Relaxed structures from a DFT study of an adlayer of CH3O on Si/Ti-terminated Ti5Si3(0001)

They can include metastable forms and reference structures, such as a clean host or a free molecule. Learned potentials proposed many of the starting structures, and made any amorphous part.

A slab (CH3OSi36Ti54, net moment 1.7 μB), relaxed in rev-vdW-DF2 with the first 48 atoms held:
95
Lattice="12.894 0 0 -6.447 11.1665 0 0 0 25" pbc="T T F"
Si 6.447 0.807 6
Si 2.525 1.458 6
Si 10.369 1.458 6
Ti 0 1.858 6
Ti 4.838 2.793 6
Ti 8.056 2.793 6
Si 0 4.529 6
Si 3.922 5.18 6
Si 8.972 5.18 6
Ti 6.447 5.58 6
Ti -1.609 6.515 6
Ti 1.609 6.515 6
Si 6.447 8.251 6
Si -2.525 8.902 6
Si 2.525 8.902 6
Ti 0 9.303 6
Ti -4.838 10.237 6
Ti 4.838 10.237 6
Ti 4.298 0 7.276
Ti 8.596 0 7.276
Ti -2.149 3.722 7.276
Ti 2.149 3.722 7.276
Ti -4.298 7.444 7.276
Ti 4.298 7.444 7.276
Ti 1.609 0.929 8.552
Ti 11.285 0.929 8.552
Ti 6.447 1.864 8.552
Si 3.922 2.264 8.552
Si 8.972 2.264 8.552
Si 0 2.915 8.552
Ti 4.838 4.651 8.552
Ti 8.056 4.651 8.552
Ti 0 5.586 8.552
Si -2.525 5.987 8.552
Si 2.525 5.987 8.552
Si 6.447 6.637 8.552
Ti -1.609 8.373 8.552
Ti 1.609 8.373 8.552
Ti 6.447 9.308 8.552
Si -3.922 9.709 8.552
Si 3.922 9.709 8.552
Si 0 10.36 8.552
Ti 4.298 0 9.829
Ti 8.596 0 9.829
Ti -2.149 3.722 9.829
Ti 2.149 3.722 9.829
Ti -4.298 7.444 9.829
Ti 4.298 7.444 9.829
Si 6.447 0.76 11.12
Si 2.547 1.471 11.079
Si 10.345 1.471 11.08
Ti 0 1.824 11.084
Ti 4.862 2.807 11.082
Ti 8.032 2.807 11.08
Si 0 4.493 11.117
Si 3.881 5.203 11.12
Si 9.012 5.203 11.12
Ti 6.447 5.553 11.082
Ti -1.575 6.535 11.058
Ti 1.575 6.535 11.057
Si 6.447 8.225 11.079
Si -2.557 8.921 11.118
Si 2.556 8.92 11.117
Ti -0.001 9.263 11.058
Ti -4.868 10.255 11.083
Ti 4.867 10.255 11.084
Ti 4.25 0.02 12.534
Ti 8.644 0.017 12.534
Ti 2.141 3.67 12.534
Ti 10.754 3.672 12.534
Ti 4.338 7.477 12.534
Ti 8.555 7.476 12.534
Ti 1.617 0.933 13.471
Ti 11.277 0.933 13.471
Ti 6.448 1.893 13.475
Ti 4.861 4.637 13.476
Ti 8.032 4.636 13.475
Ti 0 5.658 13.484
Si -2.581 5.954 13.543
Si 2.581 5.954 13.541
Ti -1.547 8.338 13.483
Ti 1.547 8.337 13.484
Ti 6.447 9.299 13.471
Si 0 10.425 13.542
Si 3.956 2.284 13.707
Si 8.939 2.283 13.703
Si 0 2.893 13.691
Si 6.447 6.598 13.707
Si -3.94 9.719 13.687
Si 3.941 9.72 13.691
O -0.001 7.444 14.592
C -0.001 7.444 16.034
H -0.916 6.949 16.397
H 0.886 6.898 16.397
H 0.028 8.485 16.397

A slab (CH3OSi36Ti54, net moment 1.9 μB), relaxed in rev-vdW-DF2 with the first 48 atoms held:
95
Lattice="12.894 0 0 -6.447 11.1665 0 0 0 25" pbc="T T F"
Si 6.447 0.807 6
Si 2.525 1.458 6
Si 10.369 1.458 6
Ti 0 1.858 6
Ti 4.838 2.793 6
Ti 8.056 2.793 6
Si 0 4.529 6
Si 3.922 5.18 6
Si 8.972 5.18 6
Ti 6.447 5.58 6
Ti -1.609 6.515 6
Ti 1.609 6.515 6
Si 6.447 8.251 6
Si -2.525 8.902 6
Si 2.525 8.902 6
Ti 0 9.303 6
Ti -4.838 10.237 6
Ti 4.838 10.237 6
Ti 4.298 0 7.276
Ti 8.596 0 7.276
Ti -2.149 3.722 7.276
Ti 2.149 3.722 7.276
Ti -4.298 7.444 7.276
Ti 4.298 7.444 7.276
Ti 1.609 0.929 8.552
Ti 11.285 0.929 8.552
Ti 6.447 1.864 8.552
Si 3.922 2.264 8.552
Si 8.972 2.264 8.552
Si 0 2.915 8.552
Ti 4.838 4.651 8.552
Ti 8.056 4.651 8.552
Ti 0 5.586 8.552
Si -2.525 5.987 8.552
Si 2.525 5.987 8.552
Si 6.447 6.637 8.552
Ti -1.609 8.373 8.552
Ti 1.609 8.373 8.552
Ti 6.447 9.308 8.552
Si -3.922 9.709 8.552
Si 3.922 9.709 8.552
Si 0 10.36 8.552
Ti 4.298 0 9.829
Ti 8.596 0 9.829
Ti -2.149 3.722 9.829
Ti 2.149 3.722 9.829
Ti -4.298 7.444 9.829
Ti 4.298 7.444 9.829
Si 6.447 0.749 11.132
Si 2.547 1.471 11.079
Si 10.346 1.472 11.08
Ti 0 1.824 11.084
Ti 4.864 2.803 11.082
Ti 8.03 2.803 11.081
Si 0 4.494 11.117
Si 3.884 5.203 11.118
Si 9.01 5.202 11.118
Ti 6.447 5.553 11.081
Ti -1.577 6.535 11.056
Ti 1.576 6.534 11.056
Si 6.447 8.225 11.079
Si -2.558 8.92 11.118
Si 2.557 8.919 11.117
Ti 0 9.254 11.052
Ti -4.869 10.255 11.085
Ti 4.867 10.255 11.086
Ti 4.24 0.015 12.536
Ti 8.655 0.012 12.536
Ti 2.138 3.675 12.53
Ti 10.757 3.677 12.53
Ti 4.339 7.476 12.536
Ti 8.554 7.475 12.536
Ti 1.617 0.937 13.47
Ti 11.278 0.937 13.47
Ti 6.447 1.9 13.479
Ti 4.863 4.635 13.471
Ti 8.031 4.634 13.47
Ti 0 5.69 13.472
Si -2.577 5.956 13.546
Si 2.577 5.956 13.545
Ti -1.563 8.332 13.494
Ti 1.564 8.333 13.495
Ti 6.447 9.289 13.474
Si 0 10.439 13.502
Si 3.952 2.284 13.705
Si 8.943 2.283 13.701
Si 0 2.894 13.69
Si 6.447 6.594 13.708
Si -3.948 9.718 13.695
Si 3.949 9.719 13.699
O 0.001 7.504 14.605
H -0.026 5.728 15.746
C 0.002 6.844 15.876
H -0.893 7.122 16.45
H 0.921 7.085 16.429

A slab (CH3OSi36Ti54, net moment 3.9 μB), relaxed in rev-vdW-DF2 with the first 48 atoms held:
95
Lattice="12.894 0 0 -6.447 11.1665 0 0 0 25" pbc="T T F"
Si 6.447 0.807 6
Si 2.525 1.458 6
Si 10.369 1.458 6
Ti 0 1.858 6
Ti 4.838 2.793 6
Ti 8.056 2.793 6
Si 0 4.529 6
Si 3.922 5.18 6
Si 8.972 5.18 6
Ti 6.447 5.58 6
Ti -1.609 6.515 6
Ti 1.609 6.515 6
Si 6.447 8.251 6
Si -2.525 8.902 6
Si 2.525 8.902 6
Ti 0 9.303 6
Ti -4.838 10.237 6
Ti 4.838 10.237 6
Ti 4.298 0 7.276
Ti 8.596 0 7.276
Ti -2.149 3.722 7.276
Ti 2.149 3.722 7.276
Ti -4.298 7.444 7.276
Ti 4.298 7.444 7.276
Ti 1.609 0.929 8.552
Ti 11.285 0.929 8.552
Ti 6.447 1.864 8.552
Si 3.922 2.264 8.552
Si 8.972 2.264 8.552
Si 0 2.915 8.552
Ti 4.838 4.651 8.552
Ti 8.056 4.651 8.552
Ti 0 5.586 8.552
Si -2.525 5.987 8.552
Si 2.525 5.987 8.552
Si 6.447 6.637 8.552
Ti -1.609 8.373 8.552
Ti 1.609 8.373 8.552
Ti 6.447 9.308 8.552
Si -3.922 9.709 8.552
Si 3.922 9.709 8.552
Si 0 10.36 8.552
Ti 4.298 0 9.829
Ti 8.596 0 9.829
Ti -2.149 3.722 9.829
Ti 2.149 3.722 9.829
Ti -4.298 7.444 9.829
Ti 4.298 7.444 9.829
Si 6.447 0.781 11.08
Si 2.555 1.475 11.117
Si 10.337 1.476 11.118
Ti -0.001 1.819 11.058
Ti 4.867 2.81 11.084
Ti 8.026 2.811 11.083
Si 0 4.483 11.119
Si 3.898 5.194 11.081
Si 8.994 5.193 11.08
Ti 6.447 5.547 11.084
Ti -1.585 6.53 11.081
Ti 1.585 6.529 11.079
Si 6.447 8.216 11.117
Si -2.566 8.926 11.12
Si 2.565 8.925 11.119
Ti 0 9.274 11.081
Ti -4.872 10.257 11.057
Ti 4.872 10.258 11.058
Ti 4.337 0.033 12.534
Ti 8.556 0.031 12.534
Ti 2.197 3.738 12.534
Ti 10.698 3.741 12.534
Ti 4.308 7.395 12.534
Ti 8.587 7.394 12.534
Ti 1.547 0.893 13.484
Ti 11.347 0.893 13.483
Ti 6.448 1.857 13.472
Si 0 2.981 13.544
Ti 4.833 4.654 13.471
Ti 8.062 4.654 13.472
Ti 0.001 5.615 13.474
Ti -1.585 8.36 13.475
Ti 1.585 8.359 13.474
Ti 6.447 9.38 13.484
Si -3.865 9.676 13.542
Si 3.866 9.676 13.544
Si 3.941 2.275 13.692
Si 8.955 2.274 13.688
Si -2.492 6.006 13.705
Si 2.494 6.005 13.701
Si 6.447 6.616 13.692
Si 0 10.322 13.705
O 0 0 14.593
C 0 0 16.035
H 0.012 1.041 16.397
H -5.552 10.635 16.398
H 5.539 10.657 16.398

A slab (C4H12O4Si36Ti54, net moment 1.2 μB), relaxed in rev-vdW-DF2 with the first 48 atoms held:
110
Lattice="12.894 0 0 -6.447 11.1665 0 0 0 25" pbc="T T F"
Si 6.447 0.807 6
Si 2.525 1.458 6
Si 10.369 1.458 6
Ti 0 1.858 6
Ti 4.838 2.793 6
Ti 8.056 2.793 6
Si 0 4.529 6
Si 3.922 5.18 6
Si 8.972 5.18 6
Ti 6.447 5.58 6
Ti -1.609 6.515 6
Ti 1.609 6.515 6
Si 6.447 8.251 6
Si -2.525 8.902 6
Si 2.525 8.902 6
Ti 0 9.303 6
Ti -4.838 10.237 6
Ti 4.838 10.237 6
Ti 4.298 0 7.276
Ti 8.596 0 7.276
Ti -2.149 3.722 7.276
Ti 2.149 3.722 7.276
Ti -4.298 7.444 7.276
Ti 4.298 7.444 7.276
Ti 1.609 0.929 8.552
Ti 11.285 0.929 8.552
Ti 6.447 1.864 8.552
Si 3.922 2.264 8.552
Si 8.972 2.264 8.552
Si 0 2.915 8.552
Ti 4.838 4.651 8.552
Ti 8.056 4.651 8.552
Ti 0 5.586 8.552
Si -2.525 5.987 8.552
Si 2.525 5.987 8.552
Si 6.447 6.637 8.552
Ti -1.609 8.373 8.552
Ti 1.609 8.373 8.552
Ti 6.447 9.308 8.552
Si -3.922 9.709 8.552
Si 3.922 9.709 8.552
Si 0 10.36 8.552
Ti 4.298 0 9.829
Ti 8.596 0 9.829
Ti -2.149 3.722 9.829
Ti 2.149 3.722 9.829
Ti -4.298 7.444 9.829
Ti 4.298 7.444 9.829
Ti -0.001 1.812 11.031
Ti 0 9.263 11.049
Si 6.447 0.754 11.144
Si 2.546 1.464 11.103
Si 10.346 1.465 11.105
Ti 4.861 2.799 11.083
Ti 8.031 2.798 11.082
Si 3.887 5.195 11.123
Si 9.005 5.194 11.121
Ti 6.447 5.535 11.075
Ti -1.584 6.531 11.077
Ti 1.584 6.532 11.075
Si 6.447 8.202 11.124
Si -2.56 8.921 11.108
Si 2.559 8.92 11.107
Ti -4.872 10.241 11.07
Ti 4.87 10.241 11.072
Si 0 4.48 11.224
Ti 4.271 0.005 12.513
Ti 8.623 0.002 12.513
Ti 2.182 3.69 12.509
Ti 10.713 3.694 12.509
Ti 4.295 7.432 12.515
Ti 8.599 7.429 12.515
Ti 1.538 0.864 13.482
Ti 11.358 0.862 13.482
Ti 6.448 1.964 13.492
Si 0 2.919 13.465
Ti 4.897 4.609 13.507
Ti 7.998 4.609 13.507
Ti -1.531 8.324 13.463
Ti 1.532 8.324 13.463
Ti 6.447 9.371 13.493
Si 0 10.462 13.514
Si 3.87 2.22 13.645
Si 9.026 2.219 13.639
Si -2.562 5.946 13.58
Si 2.563 5.945 13.576
Si 6.447 6.695 13.599
Si -3.86 9.653 13.599
Si 3.862 9.653 13.603
Ti 0.002 5.597 13.958
O 6.448 3.735 14.628
O 6.449 11.152 14.623
O 0.001 7.608 14.666
O 0.009 5.026 15.672
C 6.449 3.729 16.063
C 0.001 7.891 16.08
C 6.45 11.112 16.057
H 0 8.984 16.224
H 5.547 3.205 16.424
H 7.351 3.206 16.423
H 6.448 4.769 16.431
H -5.542 10.58 16.405
H 5.547 10.583 16.407
H 0.005 0.975 16.453
H -0.894 7.442 16.537
H 0.898 7.444 16.536
H 0.934 3.472 16.649
H -0.863 3.455 16.67
C 0.03 4.107 16.716
H 0.035 4.63 17.689

A slab (C4H12O4Si36Ti54, net moment 1.2 μB), relaxed in rev-vdW-DF2 with the first 48 atoms held:
110
Lattice="12.894 0 0 -6.447 11.1665 0 0 0 25" pbc="T T F"
Si 6.447 0.807 6
Si 2.525 1.458 6
Si 10.369 1.458 6
Ti 0 1.858 6
Ti 4.838 2.793 6
Ti 8.056 2.793 6
Si 0 4.529 6
Si 3.922 5.18 6
Si 8.972 5.18 6
Ti 6.447 5.58 6
Ti -1.609 6.515 6
Ti 1.609 6.515 6
Si 6.447 8.251 6
Si -2.525 8.902 6
Si 2.525 8.902 6
Ti 0 9.303 6
Ti -4.838 10.237 6
Ti 4.838 10.237 6
Ti 4.298 0 7.276
Ti 8.596 0 7.276
Ti -2.149 3.722 7.276
Ti 2.149 3.722 7.276
Ti -4.298 7.444 7.276
Ti 4.298 7.444 7.276
Ti 1.609 0.929 8.552
Ti 11.285 0.929 8.552
Ti 6.447 1.864 8.552
Si 3.922 2.264 8.552
Si 8.972 2.264 8.552
Si 0 2.915 8.552
Ti 4.838 4.651 8.552
Ti 8.056 4.651 8.552
Ti 0 5.586 8.552
Si -2.525 5.987 8.552
Si 2.525 5.987 8.552
Si 6.447 6.637 8.552
Ti -1.609 8.373 8.552
Ti 1.609 8.373 8.552
Ti 6.447 9.308 8.552
Si -3.922 9.709 8.552
Si 3.922 9.709 8.552
Si 0 10.36 8.552
Ti 4.298 0 9.829
Ti 8.596 0 9.829
Ti -2.149 3.722 9.829
Ti 2.149 3.722 9.829
Ti -4.298 7.444 9.829
Ti 4.298 7.444 9.829
Ti 0 1.811 11.031
Ti 0 9.263 11.049
Si 6.447 0.754 11.143
Si 2.546 1.464 11.104
Si 10.347 1.465 11.104
Ti 4.861 2.798 11.083
Ti 8.032 2.798 11.082
Si 3.888 5.195 11.123
Si 9.005 5.194 11.122
Ti 6.447 5.535 11.076
Ti -1.584 6.531 11.076
Ti 1.584 6.532 11.076
Si 6.447 8.202 11.124
Si -2.56 8.921 11.107
Si 2.559 8.92 11.108
Ti -4.872 10.241 11.071
Ti 4.87 10.241 11.071
Si 0 4.48 11.224
Ti 4.271 0.003 12.513
Ti 8.623 0.003 12.513
Ti 2.182 3.691 12.509
Ti 10.712 3.692 12.509
Ti 4.295 7.431 12.515
Ti 8.598 7.43 12.515
Ti 1.538 0.863 13.483
Ti 11.358 0.862 13.481
Ti 6.447 1.964 13.492
Si 0 2.918 13.465
Ti 4.896 4.608 13.507
Ti 7.997 4.608 13.506
Ti -1.53 8.323 13.461
Ti 1.532 8.324 13.465
Ti 6.447 9.371 13.493
Si 0 10.462 13.514
Si 3.87 2.22 13.643
Si 9.026 2.22 13.642
Si -2.563 5.945 13.577
Si 2.562 5.944 13.577
Si 6.447 6.695 13.599
Si -3.861 9.653 13.6
Si 3.861 9.653 13.602
Ti -0.003 5.596 13.959
O 6.447 3.735 14.628
O 6.447 11.152 14.623
O 0 7.607 14.666
O -0.036 5.022 15.671
C 6.448 3.728 16.063
C -0.012 7.889 16.081
C 6.442 11.117 16.057
H 0.003 8.982 16.226
H 0.003 0.981 16.45
H 5.543 3.209 16.424
H 7.348 3.201 16.423
H 6.453 4.768 16.431
H -5.555 10.58 16.411
H 5.534 10.595 16.405
H 0.871 7.425 16.547
H -0.92 7.454 16.526
H -1.045 3.478 16.578
H 0.745 3.45 16.739
C -0.145 4.107 16.713
H -0.222 4.633 17.682

A slab (C4H12O4Si36Ti54, net moment 1.2 μB), relaxed in rev-vdW-DF2 with the first 48 atoms held:
110
Lattice="12.894 0 0 -6.447 11.1665 0 0 0 25" pbc="T T F"
Si 6.447 0.807 6
Si 2.525 1.458 6
Si 10.369 1.458 6
Ti 0 1.858 6
Ti 4.838 2.793 6
Ti 8.056 2.793 6
Si 0 4.529 6
Si 3.922 5.18 6
Si 8.972 5.18 6
Ti 6.447 5.58 6
Ti -1.609 6.515 6
Ti 1.609 6.515 6
Si 6.447 8.251 6
Si -2.525 8.902 6
Si 2.525 8.902 6
Ti 0 9.303 6
Ti -4.838 10.237 6
Ti 4.838 10.237 6
Ti 4.298 0 7.276
Ti 8.596 0 7.276
Ti -2.149 3.722 7.276
Ti 2.149 3.722 7.276
Ti -4.298 7.444 7.276
Ti 4.298 7.444 7.276
Ti 1.609 0.929 8.552
Ti 11.285 0.929 8.552
Ti 6.447 1.864 8.552
Si 3.922 2.264 8.552
Si 8.972 2.264 8.552
Si 0 2.915 8.552
Ti 4.838 4.651 8.552
Ti 8.056 4.651 8.552
Ti 0 5.586 8.552
Si -2.525 5.987 8.552
Si 2.525 5.987 8.552
Si 6.447 6.637 8.552
Ti -1.609 8.373 8.552
Ti 1.609 8.373 8.552
Ti 6.447 9.308 8.552
Si -3.922 9.709 8.552
Si 3.922 9.709 8.552
Si 0 10.36 8.552
Ti 4.298 0 9.829
Ti 8.596 0 9.829
Ti -2.149 3.722 9.829
Ti 2.149 3.722 9.829
Ti -4.298 7.444 9.829
Ti 4.298 7.444 9.829
Ti -1.575 6.535 11.049
Ti 4.878 10.261 11.032
Si 6.451 0.77 11.123
Si 2.567 1.483 11.124
Si 10.352 1.473 11.104
Ti 0.013 1.828 11.071
Ti 4.877 2.815 11.076
Ti 8.04 2.811 11.083
Si 0.001 4.49 11.108
Si 3.893 5.202 11.122
Si 9.018 5.206 11.144
Ti 6.454 5.557 11.082
Ti 1.582 6.529 11.076
Si 6.452 8.228 11.104
Si -2.559 8.923 11.107
Ti -0.001 9.273 11.075
Ti -4.858 10.264 11.071
Si 2.567 8.927 11.223
Ti 4.311 0.005 12.515
Ti 8.607 0.043 12.508
Ti 2.159 3.733 12.516
Ti 10.756 3.696 12.513
Ti 4.34 7.431 12.51
Ti 8.58 7.466 12.513
Ti 1.555 0.897 13.493
Ti 11.379 0.898 13.482
Ti 6.455 1.937 13.507
Ti 4.904 4.622 13.507
Ti 7.969 4.601 13.492
Ti 0.004 5.676 13.465
Si -2.613 5.935 13.514
Ti -1.525 8.33 13.461
Ti 6.469 9.403 13.483
Si 3.92 9.706 13.467
Si 3.872 2.236 13.599
Si 9.037 2.24 13.643
Si 0.018 2.995 13.601
Si 2.579 5.976 13.581
Si 6.459 6.705 13.641
Si -3.842 9.683 13.601
Si 0.016 10.414 13.574
Ti 1.596 8.373 13.959
O 0.014 0.006 14.623
O 6.435 3.716 14.628
O -0.142 7.361 14.666
O 2.057 8.72 15.671
C 0.046 0.023 16.057
C 6.44 3.72 16.063
C -0.389 7.226 16.081
H -1.321 6.655 16.225
H 0.046 1.069 16.408
H 5.539 3.199 16.431
H 7.345 3.201 16.424
H 6.441 4.763 16.423
H -5.488 10.679 16.407
H 5.604 10.668 16.45
H 0.461 6.704 16.546
H -0.481 8.228 16.527
H 2.859 10.433 16.478
C 2.726 9.359 16.71
H 3.722 8.902 16.861
H 2.152 9.268 17.65

A slab (C4H12O4Si36Ti54, net moment 1.2 μB), relaxed in rev-vdW-DF2 with the first 48 atoms held:
110
Lattice="12.894 0 0 -6.447 11.1665 0 0 0 25" pbc="T T F"
Si 6.447 0.807 6
Si 2.525 1.458 6
Si 10.369 1.458 6
Ti 0 1.858 6
Ti 4.838 2.793 6
Ti 8.056 2.793 6
Si 0 4.529 6
Si 3.922 5.18 6
Si 8.972 5.18 6
Ti 6.447 5.58 6
Ti -1.609 6.515 6
Ti 1.609 6.515 6
Si 6.447 8.251 6
Si -2.525 8.902 6
Si 2.525 8.902 6
Ti 0 9.303 6
Ti -4.838 10.237 6
Ti 4.838 10.237 6
Ti 4.298 0 7.276
Ti 8.596 0 7.276
Ti -2.149 3.722 7.276
Ti 2.149 3.722 7.276
Ti -4.298 7.444 7.276
Ti 4.298 7.444 7.276
Ti 1.609 0.929 8.552
Ti 11.285 0.929 8.552
Ti 6.447 1.864 8.552
Si 3.922 2.264 8.552
Si 8.972 2.264 8.552
Si 0 2.915 8.552
Ti 4.838 4.651 8.552
Ti 8.056 4.651 8.552
Ti 0 5.586 8.552
Si -2.525 5.987 8.552
Si 2.525 5.987 8.552
Si 6.447 6.637 8.552
Ti -1.609 8.373 8.552
Ti 1.609 8.373 8.552
Ti 6.447 9.308 8.552
Si -3.922 9.709 8.552
Si 3.922 9.709 8.552
Si 0 10.36 8.552
Ti 4.298 0 9.829
Ti 8.596 0 9.829
Ti -2.149 3.722 9.829
Ti 2.149 3.722 9.829
Ti -4.298 7.444 9.829
Ti 4.298 7.444 9.829
Ti 4.88 10.257 11.033
Si 6.451 0.772 11.121
Si 2.565 1.481 11.123
Si 10.351 1.473 11.106
Ti 0.012 1.828 11.073
Ti 4.875 2.815 11.073
Ti 8.039 2.813 11.08
Si 0.002 4.491 11.106
Si 3.891 5.202 11.123
Si 9.019 5.207 11.145
Ti 6.454 5.55 11.075
Ti -1.574 6.535 11.052
Ti 1.583 6.53 11.079
Si 6.451 8.218 11.117
Si -2.556 8.924 11.104
Ti -0.001 9.275 11.075
Ti -4.859 10.259 11.073
Si 2.565 8.928 11.219
Ti 4.315 0.006 12.512
Ti 8.602 0.043 12.506
Ti -2.133 3.698 12.514
Ti 2.157 3.729 12.516
Ti 4.324 7.43 12.509
Ti -4.298 7.468 12.512
Ti 1.557 0.897 13.493
Ti 11.378 0.898 13.483
Ti 6.456 1.956 13.496
Ti 4.896 4.617 13.516
Ti 7.983 4.599 13.505
Ti 0.005 5.674 13.466
Si -2.609 5.932 13.52
Ti -1.525 8.334 13.462
Ti 6.468 9.407 13.484
Si 3.918 9.709 13.467
Si 3.877 2.236 13.597
Si 9.037 2.241 13.633
Si 0.019 2.993 13.607
Si 2.576 5.968 13.584
Si 6.459 6.717 13.593
Si -3.841 9.687 13.605
Si 0.018 10.412 13.58
Ti 1.599 8.365 13.959
O 0.014 0.009 14.625
O 6.441 3.758 14.637
O -0.144 7.36 14.667
O 2.116 8.613 15.673
H 6.447 2.017 15.819
C 6.438 3.135 15.921
C 0.053 0.033 16.058
C -0.393 7.225 16.081
H -1.344 6.687 16.224
H 0.057 1.08 16.405
H -5.479 10.688 16.405
H 5.526 3.405 16.474
H 7.341 3.417 16.482
H 0.438 6.668 16.541
H -0.445 8.227 16.534
H 5.613 10.681 16.458
H 3.969 8.467 16.552
C 2.987 8.955 16.702
H 3.138 10.051 16.727
H 2.576 8.634 17.677

A slab (C5H15O5Si36Ti54, net moment 1.2 μB), relaxed in rev-vdW-DF2 with the first 48 atoms held:
115
Lattice="12.894 0 0 -6.447 11.1665 0 0 0 25" pbc="T T F"
Si 6.447 0.807 6
Si 2.525 1.458 6
Si 10.369 1.458 6
Ti 0 1.858 6
Ti 4.838 2.793 6
Ti 8.056 2.793 6
Si 0 4.529 6
Si 3.922 5.18 6
Si 8.972 5.18 6
Ti 6.447 5.58 6
Ti -1.609 6.515 6
Ti 1.609 6.515 6
Si 6.447 8.251 6
Si -2.525 8.902 6
Si 2.525 8.902 6
Ti 0 9.303 6
Ti -4.838 10.237 6
Ti 4.838 10.237 6
Ti 4.298 0 7.276
Ti 8.596 0 7.276
Ti -2.149 3.722 7.276
Ti 2.149 3.722 7.276
Ti -4.298 7.444 7.276
Ti 4.298 7.444 7.276
Ti 1.609 0.929 8.552
Ti 11.285 0.929 8.552
Ti 6.447 1.864 8.552
Si 3.922 2.264 8.552
Si 8.972 2.264 8.552
Si 0 2.915 8.552
Ti 4.838 4.651 8.552
Ti 8.056 4.651 8.552
Ti 0 5.586 8.552
Si -2.525 5.987 8.552
Si 2.525 5.987 8.552
Si 6.447 6.637 8.552
Ti -1.609 8.373 8.552
Ti 1.609 8.373 8.552
Ti 6.447 9.308 8.552
Si -3.922 9.709 8.552
Si 3.922 9.709 8.552
Si 0 10.36 8.552
Ti 4.298 0 9.829
Ti 8.596 0 9.829
Ti -2.149 3.722 9.829
Ti 2.149 3.722 9.829
Ti -4.298 7.444 9.829
Ti 4.298 7.444 9.829
Ti -0.012 1.816 11.036
Ti 1.566 6.537 11.035
Ti -0.013 9.267 11.049
Si 6.445 0.753 11.133
Si 2.538 1.464 11.094
Si 10.327 1.477 11.135
Ti 4.857 2.796 11.094
Ti 8.021 2.803 11.055
Si 9.001 5.194 11.099
Ti 6.447 5.539 11.076
Ti -1.594 6.537 11.087
Si 6.442 8.201 11.13
Si -2.568 8.926 11.112
Si 2.543 8.915 11.086
Ti -4.881 10.244 11.071
Ti 4.857 10.244 11.085
Si -0.002 4.489 11.207
Si 3.878 5.201 11.21
Ti 4.259 0.023 12.511
Ti 2.159 3.669 12.497
Ti 10.723 3.734 12.506
Ti 8.596 7.426 12.513
Ti 4.279 7.47 12.508
Ti 2.164 11.131 12.509
Si 2.508 5.967 13.448
Ti 1.541 0.88 13.492
Ti 11.371 0.856 13.484
Ti 6.446 1.972 13.472
Si 9.056 2.199 13.537
Si -0.012 2.921 13.484
Ti 7.989 4.606 13.48
Ti -1.548 8.336 13.466
Ti 1.515 8.335 13.456
Ti 6.44 9.362 13.511
Si -0.02 10.476 13.517
Si 3.88 2.243 13.648
Si -2.572 5.959 13.613
Si 6.434 6.686 13.567
Si -3.871 9.659 13.591
Si 3.86 9.661 13.652
Ti 4.839 4.664 13.98
Ti 0.003 5.611 13.953
O -6.434 11.151 14.628
O 6.59 3.655 14.681
O -0.007 7.622 14.667
O 0.146 5.049 15.668
O 4.424 5.074 15.693
C 6.829 3.489 16.093
C -0.092 7.912 16.077
C 6.461 11.127 16.062
H 7.759 2.913 16.232
H -0.11 9.005 16.215
H 0.014 0.995 16.445
H 1.31 3.53 16.429
H 2.85 6.214 16.371
H -5.531 10.601 16.417
H 5.558 10.602 16.417
H 5.975 2.957 16.541
H -1.008 7.454 16.484
H 6.916 4.48 16.563
H 0.779 7.476 16.589
C 0.424 4.141 16.688
C 3.864 5.887 16.676
H -0.438 3.467 16.844
H 4.485 6.79 16.827
H 0.626 4.676 17.634
H 3.789 5.338 17.632
